PbMn2O6 in P-31m by r2SCAN+U → ΔHf -1.61 eV atom⁻¹
Mn13Fe2 in P-1 by r2SCAN → ΔHf 0.04 eV atom⁻¹
LiInTe2 in I-42d by HSE06+D3 → ΔHf -0.71 eV atom⁻¹
BaGaH5 in Pmn21 by r2SCAN → ΔHf -0.34 eV atom⁻¹
ThCr2Si2 in I4/mmm by r2SCAN → ΔHf -0.57 eV atom⁻¹
Ga2Te5 (digallium pentatelluride) in I4/m by r2SCAN+rVV10 → ΔHf -0.29 eV atom⁻¹
C40 niobium digermanide by r2SCAN → ΔHf -0.33 eV atom⁻¹ [observed: formation enthalpy -87.1 kJ/mol (hexagonal, 298 K, derived from disproportionation temperature and thermodynamic data)]
ZrTi2Ga4 in I4/mmm by r2SCAN → ΔHf -0.58 eV atom⁻¹
cubic perovskite strontium ferrate(IV) in Pm-3m by HSE06 → ΔHf -2.05 eV atom⁻¹
AgCdInS3 in Cc by r2SCAN+rVV10 → ΔHf -0.62 eV atom⁻¹
AlSiCN in Pmc21 by r2SCAN → ΔHf -0.77 eV atom⁻¹
Ti3Mn2Ag in P4/mmm by r2SCAN → ΔHf -0.08 eV atom⁻¹
Ba2MgTe3 in Pnma by r2SCAN → ΔHf -1.76 eV atom⁻¹
MgInAlTe4 in I-4 by r2SCAN → ΔHf -0.68 eV atom⁻¹
Sc5O7 in P-1 by r2SCAN → ΔHf -3.64 eV atom⁻¹
ordered Ga0.5Al0.5Bi in I-42d by r2SCAN+rVV10 → ΔHf 0.02 eV atom⁻¹
ordered Cd0.75Zn0.25Se in P-43m by r2SCAN+rVV10 → ΔHf -0.74 eV atom⁻¹
Ti4O7 in P-1 by HSE06 → ΔHf -3.15 eV atom⁻¹ [observed: formation enthalpy -3389.6 kJ/mol (298 K)]
NbP (niobium phosphide) in P-6m2 by r2SCAN → ΔHf -1.10 eV atom⁻¹
MnCo6Al5 in Cmmm by r2SCAN → ΔHf -0.46 eV atom⁻¹
Tl2S (thallium(I) sulfide) in P-3m1 by r2SCAN → ΔHf -0.43 eV atom⁻¹ [observed: Tl2S (R-3): formation enthalpy -22.7 kcal/mol (298 K)]
CuTaNbS4 in P3m1 by r2SCAN → ΔHf -1.08 eV atom⁻¹
Cu2NiTeO6 in Ibca by r2SCAN+U → ΔHf -1.06 eV atom⁻¹
Ti3Se in I-4 by r2SCAN → ΔHf -0.70 eV atom⁻¹